Calculated properties

r²SCAN gives Zr2Ti3S2 (C2/m) an ε1 at 633 nm of 0.37 and a dielectric loss factor ε″ at 633 nm wavelength of 24.
r²SCAN predicts that ZnAu6Ti2 (C2/m, monoclinic) has an ε1 at 633 nm of 3.5 and a dielectric loss factor ε″ at 633 nm wavelength of 22.
r²SCAN gives Al3Mn2V (P4mm, tetragonal) an ε1 at 633 nm of 4.4 and a dielectric loss factor ε″ at 633 nm wavelength of 19.
r²SCAN gives Zn6AuPtBa2 (Fm-3m, cubic) an ε1 at 633 nm of 14 and a dielectric loss factor ε″ at 633 nm wavelength of 18.
r²SCAN predicts that Ca2TiTaN4 (P2/m) has an ε1 at 633 nm of 6.2 and a dielectric loss factor ε″ at 633 nm wavelength of 0.73.
r²SCAN predicts that Zr3Ni2AuAl3 (P-62m) has an ε1 at 633 nm of 2.8 and a dielectric loss factor ε″ at 633 nm wavelength of 24.
r2SCAN+rVV10 gives PtSiBi (R-3m) an ε1 at 633 nm of -4.0 and a dielectric loss factor ε″ at 633 nm wavelength of 19.
r²SCAN predicts that Pd3La2Si (Pmm2, orthorhombic) has an ε1 at 633 nm of -4.6 and a dielectric loss factor ε″ at 633 nm wavelength of 15.
r²SCAN predicts that GaCuNiMn (F-43m, cubic) has an ε1 at 633 nm of -2.3 and a dielectric loss factor ε″ at 633 nm wavelength of 11.
r²SCAN gives HfTi3N2 (P-3m1) an ε1 at 633 nm of 3.7 and a dielectric loss factor ε″ at 633 nm wavelength of 18.
r²SCAN predicts that Mo2ZrB4 (Immm, orthorhombic) has an ε1 at 633 nm of -4.7 and a dielectric loss factor ε″ at 633 nm wavelength of 25.
r²SCAN predicts that TiPt2Cu (I4/mmm) has an ε1 at 633 nm of 13 and a dielectric loss factor ε″ at 633 nm wavelength of 30.
r²SCAN predicts that Sn4Cu2Ca3 (C2/m, monoclinic) has an ε1 at 633 nm of 5.6 and a dielectric loss factor ε″ at 633 nm wavelength of 19.
r²SCAN gives ordered Sr0.5Ca0.5Cu2 (Immm, orthorhombic) an ε1 at 633 nm of -5.5 and a dielectric loss factor ε″ at 633 nm wavelength of 9.3.
r²SCAN predicts that GaIn2Ag (Amm2, orthorhombic) has an ε1 at 633 nm of -27 and a dielectric loss factor ε″ at 633 nm wavelength of 19.
r²SCAN gives Ba2AuIn4Ge3 (P-4m2) an ε1 at 633 nm of -0.74 and a dielectric loss factor ε″ at 633 nm wavelength of 20.
r²SCAN gives Zr6AgBi (Fmmm) an ε1 at 633 nm of 0.07 and a dielectric loss factor ε″ at 633 nm wavelength of 22.
r²SCAN predicts that Rh2AuSn4 (R-3m) has an ε1 at 633 nm of -0.70 and a dielectric loss factor ε″ at 633 nm wavelength of 16.
r²SCAN predicts that Au2ZrSc (P4/mmm, tetragonal) has an ε1 at 633 nm of -4.9 and a dielectric loss factor ε″ at 633 nm wavelength of 9.5.
r²SCAN gives SrLa2MgRh (P4/mmm) an ε1 at 633 nm of -3.0 and a dielectric loss factor ε″ at 633 nm wavelength of 14.
r²SCAN gives Al7Au (Fm-3m, cubic) an ε1 at 633 nm of -37 and a dielectric loss factor ε″ at 633 nm wavelength of 33.
r²SCAN gives CaCu6Sn6 (Immm) an ε1 at 633 nm of -16 and a dielectric loss factor ε″ at 633 nm wavelength of 30.
r²SCAN predicts that Ga3Pt2Rh3 (Immm, orthorhombic) has an ε1 at 633 nm of -5.1 and a dielectric loss factor ε″ at 633 nm wavelength of 21.
r²SCAN gives Mg6RhIr2 (P-3m1) an ε1 at 633 nm of -5.9 and a dielectric loss factor ε″ at 633 nm wavelength of 18.
r²SCAN predicts that Ga3Rh2 (I4/mmm, tetragonal) has an ε1 at 633 nm of 3.1 and a dielectric loss factor ε″ at 633 nm wavelength of 13.
r²SCAN gives PdTi3N (I4/mcm, tetragonal) an ε1 at 633 nm of 1.1 and a dielectric loss factor ε″ at 633 nm wavelength of 16.
r²SCAN predicts that Pt3Si2 (Cmcm, orthorhombic) has an ε1 at 633 nm of -1.6 and a dielectric loss factor ε″ at 633 nm wavelength of 17.
r²SCAN predicts that Al4InRhSc (P4/mmm, tetragonal) has an ε1 at 633 nm of 5.5 and a dielectric loss factor ε″ at 633 nm wavelength of 19.
r²SCAN gives MgAg2Zn9 (R-3m) an ε1 at 633 nm of -15 and a dielectric loss factor ε″ at 633 nm wavelength of 37.
r²SCAN predicts that Ga4Ag2PdBa (R-3m, rhombohedral) has an ε1 at 633 nm of -4.7 and a dielectric loss factor ε″ at 633 nm wavelength of 19.
r²SCAN predicts that AuPt4Sr2Ge3 (P-4m2, tetragonal) has an ε1 at 633 nm of -6.0 and a dielectric loss factor ε″ at 633 nm wavelength of 12.
r²SCAN gives Rh4Ni3 (Immm, orthorhombic) an ε1 at 633 nm of -22 and a dielectric loss factor ε″ at 633 nm wavelength of 34.